First-principles data

1. Li4FeF7 (F-43m): GGA-PBE frequency of the lowest Γ-point optical mode (negative values denote imaginary frequencies) 87.38 cm-1
2. tetragonal Ti<sub>2</sub>Pt<sub>2</sub>GeSi (P-4m2), (001) in-plane biaxial strain of +1.5%, no out-of-plane cell relaxation: PW91 computed minimum vertical band gap 0.824 eV